Simulation summary

YTi2N3 (I4/mmm) (at 1.5 GPa) was studied in GGA-PBEsol, where its average DOS within approximately ±0.2 eV of the Fermi level equals 0.396 states/eV per atom.